First-principles data

Formula, Symmetry, Case, Theory, Remark, Result
CrVO4-type iron orthovanadate, -, [001]–[010] shear strain: +0.75%, RPBE, not the ground state, magnetization M 0.8 μB per atom
tetragonal Sn4PbS5, "I4/mmm, tetragonal", -, PET-OMAD-S (machine-learned potential), -, G_Hill 25.05 GPa; Hill Young's modulus EH 65.94 GPa; elastic constant C11 93.47 GPa; elastic constant C12 69.91 GPa; elastic constant C13 15.90 GPa; elastic constant C33 147.4 GPa